Ca2MgWO6 in P21/c was studied in r2SCAN meta-GGA, where its mixing energy relative to Ca3WO6 and Mg3WO6 in the P21/c structure equals -68.42 meV atom⁻¹.